DFT results

r²SCAN run on O3Sr (Aea2) finished: magnetization M = 0.00 μ_B/atom